Simulation summary

[LDA] ZrPt5Ag2 (I4/mmm): mean atomic volume = 15.5 Å^3/atom
[vdW-DF2] TaNbAs2 (Imm2), +1.2% biaxial strain in the (001) plane (remark: without LO-TO splitting): highest optical phonon frequency at Γ = 229 cm⁻¹